According to PBEsol, ordered W₀.₂₅Mo₀.₇₅ [P2/m, #10] has a shortest distance from W to its first shell of neighbours of 2.715 Å and a longest distance from W to its first shell of neighbours of 2.720 Å.
At the PBE level, ZrWGa₆ [C2/m, #12] shows a shortest distance from W to its first shell of neighbours of 2.676 Å and a longest distance from W to its first shell of neighbours of 2.942 Å.
At the r²SCAN level, AlWMo₂ [P2/m, #10] shows a shortest distance from W to its first shell of neighbours of 2.709 Å and a longest distance from W to its first shell of neighbours of 2.732 Å.
At the r²SCAN+D3(BJ) level, W2SSe3 [C2/m] shows a shortest distance from W to its first shell of neighbours of 2.405 Å and a longest distance from W to its first shell of neighbours of 2.535 Å.
At the PBE level, WAl4 [Cm] shows a shortest distance from W to its first shell of neighbours of 2.556 Å and a longest distance from W to its first shell of neighbours of 2.846 Å.
According to r²SCAN, NbW₂Mo₃ [C2/m, #12] has a shortest distance from W to its first shell of neighbours of 2.741 Å and a longest distance from W to its first shell of neighbours of 2.769 Å.
At the rev-vdW-DF2 level, ordered W₀.₅Mo₀.₅O₃ [P2₁/m, #11] shows a shortest distance from W to its first shell of neighbours of 1.708 Å and a longest distance from W to its first shell of neighbours of 2.033 Å.
According to PBE, FeWSn₂ [P2₁, #4] has a shortest distance from W to its first shell of neighbours of 2.750 Å and a longest distance from W to its first shell of neighbours of 3.079 Å.